Computed values

RPBE ΔSCF on r²SCAN+rVV10 geometries gives a surface Ta atom (bonded to 5 N, and to C of the adsorbate; 2.6 Å below the adsorbate-free surface's top heavy atom) beside reacted CF2 (split into C (on N and Ta) and 2 × F (on Ta)) on clean cubic TaN(100) in a distorted geometry (coverage 0.65 per nm²) (remark: its lab check passed, but had no case like this; the thin slab distorts; the surface is metastable, as it has a lower form; the slab is probably too thin, so it may be 0.4 eV off; other products may be lower) a core-level Ta 4f7/2 binding-energy shift (relative to the substrate's own line) of -0.62 eV.

harmonic transition-state theory on rev-vdW-DF2 predicts that Al(Me-amd)(CH3)(ads) → Al(CH3)(ads) + Me-amd(ads) on Co(0001) (Me-amd: N,N'-dimethylacetamidinate) (remark: this method missed its lab check on barriers) has a log10 of the forward rate constant in s⁻¹ (200 °C) of 8.6, a log10 of the forward rate constant in s⁻¹ (300 °C) of 9.2, a log10 of the forward rate constant in s⁻¹ (400 °C) of 9.6 and a log10 of the backward rate constant in s⁻¹ (300 °C, per site at unit coverages) of 10.5.

RPBE on rescaled r²SCAN geometries gives a freestanding 1.12 nm (110) film of W (Im-3m) (5 atomic layers, with 7 H atoms/nm² adsorbed in an ordered layer on the top face, 300 K, current along [001]) (remark: not checked against measurements) a ballistic conductance per width of 15.2 G₀/nm, a ballistic conductance per cross-sectional area of 1.04 ×10¹⁵ S/m², a ratio to the bulk's ballistic conductance per area of 1.16, a ratio to the bulk's conductivity (at the same constant relaxation time) of 0.818 and a ratio to the clean film's ballistic conductance (along the same crystal direction) of 0.869.

r²SCAN molecular dynamics predicts that the recoil ejection of ZnCl from the surface of initially bare amorphous InGaZnO4, then modified (added HCl: 7.7 per nm²) (kick along the outward normal to the group ZnCl as a whole with ligands that it shared with its neighbours, which has 1 Zn-O, 2 Zn-Cl and 1 Cl-Zn bonds to the surface and whose Zn lies 0.91 Å below the highest atom, 1.16 nm² cell at 0 K, one trajectory after a recoil of 5.208 eV, the departing fragment being the kicked atoms with any ligands that hung on them, less any that have broken away) (remark: may be off, as the trajectory didn't conserve energy well; a learned potential made the glass) has a rise of the departing fragment (at 227.8 fs) of 3.50 Å and a rise of the departing fragment (at 284.8 fs) of 4.00 Å.

HSE06 gives P on S's site in zinc-blende ZnS (F-43m) (remark: not converged with the cell's size; the host's gap may be too narrow; not checked against measurements) a transition level above valence band (+1/0) of 0.46 eV and a transition level below conduction band (+1/0) of 2.92 eV.

HISS predicts that interstitial oxygen in amorphous indium gallium oxide (In:Ga = 1:1) (at a site where it rests at charge 0 as a peroxide ion, with O bonded to Ga at 2.00 Å, In at 2.16 Å, and O bonded to In at 2.22 Å, In at 2.34 Å, In at 2.53 Å) (remark: a learned potential made the glass; not checked against measurements, and a related check on crystals missed; one site in one model; includes a lasting rearrangement of the glass) has a transition level below conduction band (0/-2) of 1.73 eV and a transition level above valence band (0/-2) of 1.99 eV.

r²SCAN gives Si on P's site at the In core of the perfect 60° dislocation in InP (F-43m) (Burgers vector 1/2⟨110⟩, line along ⟨110⟩, glide plane (111), core structure: glide set, with a 5/7 ring and a single period, one defect per 16.7 Å of line) a distance from Si to its nearest atom (in the bulk, charge -1) of 2.53 Å and a Löwdin charge of Si (in the bulk, charge -1) of -0.29 e.

r²SCAN predicts that a defect pair of a substitutional W impurity at the Mo site and a S monovacancy (WMo–VS) in molybdenite (MoS2) (P63/mmc) (2H polytype, at the measured lattice, charge 0, atom: W with 5 S at 2.36 to 2.39 Å, part of the defect) has a Bader charge of W (ground state) of 1.18 e.

HSE06 on r²SCAN geometries predicts that an O atom (bonded to 3 In and 1 Ga; 3.41 Å from the defect) at an O vacancy (charge +2; the missing O was bonded to 2 In and 1 Zn; nearest metals Zn at 2.4 Å, Zn at 2.6 Å, In at 2.7 Å, In at 3.0 Å and In at 3.1 Å) in amorphous oxide with a metal composition of In:Ga:Zn = 2:1:3 (remark: such values missed their lab check; a learned potential made the glass) has a quadrupole coupling C_Q of ¹⁷O of 2.08 MHz.

DD-PBE0 on HSE06 geometries predicts that the Ta interstitial (Ta_i) in alpha-Al2O3 (R-3c) (charge 0, spin 1/2, about C1 symmetry, nucleus: Al with 5 O at 1.84 to 2.09 Å, 2.58 Å from the atom with the most spin) has a quadrupole coupling eQVzz/h of ²⁷Al of -15.5 MHz and a net spin on the atom (in its Voronoi cell) of 0.000 electrons.

B2GP-PLYP-D3(BJ)//ωB97X-D3(BJ) gives the gas-phase dissociation CoCp(CO)(NMe3) → Co(CO)(NMe3) + Cp (remark: not checked against measurements; a ground state's spin is unsure; spin-contaminated; an electronic state is unsure) a bond dissociation energy at 0 K of 2.84 eV.

r²SCAN gives an In atom (bonded to 6 O at 2.10 to 2.39 Å) in amorphous oxide with a metal composition of In:Ga:Zn = 5:1:3 (defect-free, quenched sample 6) (remark: such values missed their lab check, which had only other elements; a learned potential made the glass; the sign means little, as η is near 1) a quadrupole coupling C_Q of ¹¹⁵In of -180 MHz and a field-gradient asymmetry η of 0.99.

LAK on r²SCAN geometries gives In2O3 (Ia-3) with I on 1.04% of the O sites (4.8×10²⁰ cm⁻³) (periodic array of neutral dopants, at the undoped r2SCAN lattice, no spin-orbit coupling) (remark: not checked against measurements) a dopant scattering potential for electrons (rms matrix element times cell volume, between states 0.54 Å⁻¹ apart and 0.99 eV from the band edge) of 20 eV Å³.

G0W0@ωB97X-D3(BJ)//ωB97X-D3(BJ) gives gaseous SnCl2(OH2) (name: aquadichlorotin) a binding energy of occupied level 1 (counted from the highest, with levels of like energy grouped) of 9.8 eV.

PBEsol on HSE06 geometries predicts that a substitutional Os impurity at the Si site (OsSi) in β-Si3N4 (P63/m) (charge -1, spin 1/2, about Cs symmetry, nucleus: Si with 4 N at 1.68 to 1.76 Å, 2.97 Å from the atom with the most spin, mean of 2 alike) has a net spin on the atom (in its Voronoi cell) of 0.010 electrons.

r²SCAN+rVV10 predicts that Zr_1 on clean TaC(100) (remark: this method missed its lab check on metal adatoms) has an adsorption energy from the free atom (negative if bound) of -4.426 eV.